When the Si3≡Si• center with its central Si replaced by N near the interface between HfO2 and Si(001) (0.7 Å into the Si from interface 2, the lower (001) face of Si against HfO2) is calculated with HSE06 (remark: one site in one model; its depth differs with its charge; this method missed its lab check), the isotropic part of the 29Si hyperfine tensor at the atom with the largest spin, charge state -1 is -230.0 MHz.

We ran HSE06 on V_N near the SiO2/Si3N4 interface (3.1 Å into the amorphous Si3N4 from interface 1, at a site bonded to 3 Si) (remark: one site in one model; this method missed its lab check) and found that its isotropic part of the 29Si hyperfine tensor at the atom with the largest spin, charge state -4 is -1099.0 MHz.